formula & system & functional & remark & ⟨A_iso(⁶⁷Zn)⟩ over 9 sites where that is Zn [MHz] & min. A_iso(⁶⁷Zn) of 9 sites where that is Zn [MHz] & isotropic part of the ⁶⁷Zn hyperfine tensor, highest of 9 sites where that is Zn [MHz] & 1σ dispersion of A_iso(⁶⁷Zn) among 9 sites where that is Zn [MHz] \\
\hline
amorphous Ga-Zn-O with Ga:Zn = 1:1 & metal with the most spin at an O vacancy holding one H (charge 0; with one electron trapped on metals) & r2SCAN & not checked against measurements; a learned potential made the glass; the isotropic part lacks core polarization; such forms are almost never the stable ones; most sites may ionize in a larger cell; some sites aren't minima in HSE06 & 487 & 340 & 721 & 145 \\